First-principles data

trigonal lithium hexafluorobismuthate (LiBiF6) (space group P312, no. 149) | HSE06 | theoretical bandgap: 5.3 eV